DFT results

DFT-r2SCAN run on Ti3W2MoB4 (Amm2) finished: shear elastic modulus = 204 GPa, Young's modulus of elasticity = 487 GPa, Poisson's ratio ν = 0.20, crystallographic density Dx = 9.56 g/cm^3, incompressibility K = 267 GPa, universal anisotropy = 0.05